Calculated properties

Compound  Symmetry  Case  Functional  Remark  Result
amorphous InGaZnO4 cooled from the melt at 3 K/ps  -  O atom (neighbours Zn at 1.92 Å (which has 4 O), Zn at 1.96 Å (4 O), In at 2.27 Å (5 O), In at 2.27 Å (6 O); 2.49 Å from the defect) at an O vacancy (charge +2; the missing O was bonded to 2 In and 1 Zn; nearest metals In at 2.2 Å, Zn at 2.5 Å, Ga at 2.9 Å, In at 3.4 Å and Zn at 3.5 Å)  HSE06 on r2SCAN geometries  such values missed their lab check; a learned potential made the glass; the sign means little, as η is near 1  quadrupole coupling C_Q of ¹⁷O 4.21 MHz; field-gradient asymmetry η 0.96
diamond cubic Si  Fd-3m  S on Si's site, charge +2  r2SCAN meta-GGA  such values missed their lab check; one k-point can split like atoms by about 0.3 eV; the frozen core may make Si's shifts 10 to 20% too large  initial-state Si 2p binding-energy shift from the perfect crystal (mean over 4 atoms 2.4 Å from the defect's centre) 1.60 eV; initial-state Si 2p binding-energy shift from the perfect crystal (mean over 2 atoms 3.8 Å from the defect's centre) 0.64 eV; initial-state Si 2p binding-energy shift from the perfect crystal (mean over 10 atoms 3.9 Å from the defect's centre) 0.64 eV
low-cristobalite SiO2(101) with 4.9 single silanol groups per square nanometre  -  reaction O-Mo(NtBu)2(NMe2)* + H2O → O-Mo(NtBu)2(OH)* + HNMe2 (co-reactant's ligand exchange; following O-H* + Mo(NtBu)2(NMe2)2 → O-Mo(NtBu)2(NMe2)* + HNMe2; the grafted Mo is bonded to one O of the surface), lateral cell area of 1.63 nm²  ωB97M-V//r2SCAN+rVV10  r2SCAN+rVV10 missed its lab check on barriers  activation barrier (from the adsorbed state) 0.53 eV; transition-state energy (relative to the separated reactants) -0.13 eV; reverse barrier (from the adsorbed products) 0.70 eV; overall barrier (largest rise from any state to a later one, desorption included) 0.85 eV
bare Mo(110)  -  HfI4 adsorbed, 1.12 nm² cell  r2SCAN+rVV10  -  change in the cell's dipole moment on adsorption (positive if its positive end points outward) 0.53 e Å; change in work function on adsorption -0.91 eV; zero-point correction to the adsorption energy 0.01 eV; harmonic entropy of adsorption (250 °C, 1 bar) -190 J/(mol K)
second intermediate in the aqueous cleavage of the Si-F bond of SiF3-F by H3PO4  -  3 further explicit waters, etchant at 1 mol/L, associative path; at this point: adduct  ωB97M-V/SMD//B3LYP-D4  -  Si-F Wiberg bond order (bond to the leaving group) 0.49; intrinsic atomic orbital charge on the central Si 1.99 e; intrinsic atomic orbital charge on the leaving F -0.61 e
IrCl* on O-precovered Ir(111), 9.7 O nm⁻²  -  lateral cell area: 1.03 nm²  rev-vdW-DF2  this method missed its lab check on clean surfaces; the layer rearranges into a higher form than its reference, and a lower one may exist; the search may have missed a lower arrangement of the layer  formation energy (against Ir(s), HCl(g) and H2(g)) 0.33 eV; change in adsorption energy from the clean surface (positive if weaker) 0.31 eV
CSi  P63mc  Ti_Si at a triple Shockley stacking fault (3SSF) of type (5,3) on (0001), 4H polytype, Zhdanov symbol read towards the Si-terminated face, charge state q = 0  PBEsol on rescaled r2SCAN geometries (VASP)  not checked against measurements  segregation energy (on the site nearest the fault plane, negative if bound, from the bulk's cubic site) 0.055 eV; segregation energy (on the lowest site near the fault, negative if bound, from the bulk's cubic site) 0.009 eV
a single Ni adatom on one layer of pseudomorphic Ni on Cu(100)  -  -  transition-state theory on PBEsol  not checked against measurements; the added element's arrangement is assumed; the prefactor is assumed, and may be tenfold off  rate per path of exchange with a surface atom (25 °C) 140000 s⁻¹; rate per path of exchange with a surface atom (100 °C) 4.5e+06 s⁻¹; rate per path of exchange with a surface atom (250 °C) 2.4e+08 s⁻¹; rate per path of exchange with a surface atom (400 °C) 2.1e+09 s⁻¹
the gas-phase dissociative ionization e⁻ + Al(O)H → AlH⁺ + O + 2 e⁻  -  -  ωB97M-V//ωB97X-D3(BJ)  not checked against measurements  thermochemical threshold energy at 0 K 13.29 eV
SiHI2* → SiHI* + I* on the Si-terminated NbSi2(10-12) surface  -  -  rev-vdW-DF2  not checked against measurements  reaction energy (each species adsorbed separately) -0.83 eV
bare (0001)-oriented Ru  -  band of the symmetric C-H stretch of CH3 bonded to C (one mode per cell) at the reacting site before the step Et* + H* → C2H6 (earlier: C2H6 dissociates at a bond to H), A_cell = 1.0 nm²  rev-vdW-DF2  such values missed their lab check in r2SCAN+rVV10  harmonic wavenumber 2917 cm-1
SiO2 film on (11-20)-oriented 4H-SiC  -  C vacancy (charge +2; 3.8 Å into the 4H-SiC from the interface; nearest its centre are Si at 2.0 Å, Si at 2.0 Å and Si at 2.0 Å) in a stack  PBEsol on HSE06 geometries  atoms' shifts narrowly missed their lab check; one small model of the interface  initial-state Si 2p binding-energy shift caused by the defect (one atom 3.6 Å from the defect's centre) 0.91 eV
NiCl2(10-14)  -  reaction Ni(PF3)* + PF3(g) → Ni(PF3)2* at a top Ni atom (originally bonded to 5 Cl), A = 1.44 nm² per surface cell  ωB97M-V//r2SCAN+rVV10  not checked against measurements; another spin state is close in energy  reaction energy of the ligand's uptake 0.61 eV
Pca2_1 HfO2 (111) slab in vacuum (5 cation layers)  -  c as the polar axis, O exchanged for F on the negative surface and F⁻ adsorbed on the positive surface, 1 of each per 1×2 cell of area 90 Å²  r2SCAN+rVV10  not checked against measurements  mean cation Bader charge in cation layer 1 (counted from the polarization's positive face) 2.64 e; mean cation Bader charge in cation layer 2 (counted from the polarization's positive face) 2.66 e; mean cation Bader charge in cation layer 3 (counted from the polarization's positive face) 2.67 e; mean cation Bader charge in cation layer 4 (counted from the polarization's positive face) 2.67 e; mean cation Bader charge in cation layer 5 (counted from the polarization's positive face) 2.64 e
amorphous Al2O3 with 7.2×10¹⁴ OH/cm²  -  MoO2Cl2 adsorbed on a full inhibitor layer of (diethylamino)trimethylsilane (bound by SiMe3(NEt2) + H* → SiC3H9* + C4H11N; 2.7 per nm²), slab cell with a surface area of 1.11 nm²  rev-vdW-DF2//r2SCAN+rVV10  not checked against measurements; one patch of a glass that a learned potential made; the slab has a lower form  molecular adsorption energy (negative if bound) -0.38 eV
adsorbed NH on the Si-terminated (112) surface of tetragonal MoSi2  -  lateral cell area: 1.24 nm²  r2SCAN+rVV10//rev-vdW-DF2  not checked against measurements; the surface itself rearranges; at best metastable in rev-vdW-DF2; a forced packing, past saturation  mean formation energy per adsorbate (17.7 per nm², against NH3(g) and H2(g)) 0.07 eV; mean formation energy per adsorbate (19.4 per nm², against NH3(g) and H2(g)) 0.37 eV
AlMe3 adsorbed on bare NiO(100)  -  coverage 0.73 per nm², intact  HSE06-D3//r2SCAN+rVV10  not checked against measurements; no Hubbard U  adsorption energy (against half a free Al2Me6 molecule) -1.79 eV
Si0.5Ge0.5(100)-(2×1), with one H on each dimer atom, then modified (H replaced by F: 3.3 per nm²)  -  recoil ejection of F from the surface, one trajectory with 6.813 eV imparted along the outward normal to the topmost atom, F, held to the surface by 1 F-Si bond, 1.22 nm² surface cell at 0 K  r2SCAN molecular dynamics  -  greatest force pulling the F back 3.98 eV/Å; rise of the F at the greatest force 0.45 Å; angle of its flight from the normal (as the F comes clear) 16 degrees; kinetic energy of its lateral motion (as the F comes clear) 0.07 eV; kinetic energy of the slab (as the F comes clear) 0.37 eV; largest displacement in the slab (as the F comes clear) 0.47 Å
silicon dangling bond (three carbon neighbors) with added hydrogen near the interface between Al2O3 and the (0001) face of 4H-SiC  -  depth 0.9 Å in the 4H-SiC, Al2O3 on Si-face (0001), interface 1  HSE06 hybrid DFT  one site in one model; a lower structure may be missing; this method missed its lab check  binding energy (positive if bound) relative to a free H atom (charge 0 before and after) 3.89 eV; binding energy (positive if bound) relative to a free H atom (Fermi level at the VBM of 4H-SiC) 2.24 eV; binding energy (positive if bound) relative to a free H atom (Fermi level at mid-gap of 4H-SiC) 3.81 eV; binding energy (positive if bound) relative to a free H atom (Fermi level at the CBM of 4H-SiC) 3.30 eV
ordered Hf0.5Zr0.5O2  Pc  Hf-site Cu (Cu_Hf), polar orthorhombic phase, Hf and Zr in alternate (001) planes, charge +1, spin 2, about C1 symmetry, nucleus: O with 1 Cu at 1.94 Å and 2 Zr at 2.04 to 2.16 Å, 1.94 Å from the atom with the most spin  r2SCAN on HSE06 geometries  this charge is never the stable one; a lower, rearranged state exists  quadrupole coupling eQVzz/h of ¹⁷O -5.44 MHz; net spin on the atom (in its Voronoi cell) 0.239 electrons
gas-phase reaction SiH3(NiPr2) + HF → SiH3F + HNiPr2  -  -  ωB97M(2)//PBE0-D3(BJ)  not checked against measurements  reaction enthalpy at 298 K -86.8 kJ/mol
diamond-cubic Ge  Fd-3m  interstitial Ge, net spin 0 μB at charge +2 and 1 μB at charge +1  HISS  one charge is never the lowest (negative U)  mass-weighted displacement ΔQ between the charge states (+2/+1) 10.65 amu^½ Å; largest displacement of an atom between the charge states (+2/+1) 0.89 Å
AlN  -  In–vacancy pair moving on the Al sublattice, path: the lowest for long-range travel within one plane, charge -3  HSE06 hybrid DFT  a rival form or path lies close; not checked against measurements  migration volume (positive if pressure raises the barrier) -1.7 Å³; slope of the migration barrier with tensile biaxial strain in the (001) plane 140 meV/%; slope of the migration barrier with tensile strain under uniaxial stress along [100] (minimum over orientations) -12 meV/%; slope of the migration barrier with tensile strain under uniaxial stress along [100] (maximum over orientations) 162 meV/%
the aqueous equilibrium [Sc(H2O)7]³⁺ + C5H7O2⁻ ⇌ [Sc(C5H7O2)(H2O)5]²⁺ + 2 H2O  -  ligand, in any protonation state: acetylacetonate  LC-ωPBE-D3(BJ)/SMD//B3LYP-D4 with no outer waters  the same calculation in ωB97M-V/SMD missed its lab check; the method's mean absolute error on like measurements is 8.8 log units  log10 of the binding constant at 25 °C 21.9
homoepitaxial Al adatom on fcc Al(311)  -  bulk-truncated surface, enlarged supercell with 132 sites  GGA-PBEsol  not checked against measurements  formation energy (against the bulk) 0.29 eV
V_O with 2 added Cl near the a-Al2O3/a-InGaZnO4 interface  -  0.2 Å deep in a-InGaZnO4, measured from interface 1  HSE06 hybrid DFT  one site in one model  net spin moment (charge state +2) 0.00 μB
LiPt3B  P-62m  r2SCAN structure  HSE06 hybrid DFT  -  product ρλ of resistivity and mean free path (constant mean free path, along a) 29.1 ×10⁻¹⁶ Ω m²; product ρλ of resistivity and mean free path (constant mean free path, along c) 6.36 ×10⁻¹⁶ Ω m²; product ρλ of resistivity and mean free path (constant mean free path, from the conductivity's mean over directions) 13.3 ×10⁻¹⁶ Ω m²
gas-phase dissociative ionization e⁻ + Zr(SMe)4 → Zr(SMe)3⁺ (rearranged) + SMe + 2 e⁻  -  -  ωB97M-V//ωB97X-D3(BJ)  not checked against measurements  thermochemical threshold energy at 0 K 9.94 eV
gas-phase dissociation GeH2(vinyl) → GeH(vinyl) + H  -  -  PBE0-D3(BJ)//ωB97X-D3(BJ)  not checked against measurements  bond dissociation energy at 0 K 2.33 eV
isolated Te⁰–Hg⁰ atom pair  -  lowest electronic state found, head-on collision, vs. center-of-mass energy  scalar-relativistic Hartree-Fock  not checked against measurements  distance of closest approach (at 1 eV) 2.399 Å; distance of closest approach (at 3 eV) 2.145 Å; distance of closest approach (at 10 eV) 1.847 Å; distance of closest approach (at 30 eV) 1.580 Å; distance of closest approach (at 100 eV) 1.292 Å; distance of closest approach (at 300 eV) 1.042 Å
reaction CoCl* → Co* + Cl* on Si-terminated CoSi2(111) precovered with 2.7 Co per nm²  -  lateral cell area: 1.12 nm²  rev-vdW-DF2  this method puts whole depositions too far uphill; the program warned about an electronic state  reaction energy (each species adsorbed separately) 0.07 eV
W atom inserted into amorphous Ni50Ta50  -  initially placed in the largest voids and relaxed, averaged over sites  r2SCAN meta-GGA  not checked against measurements; a learned potential made the glass  solution energy (against bulk W) 1.31 eV; solution energy at the easiest hop's saddle (against bulk W) 2.79 eV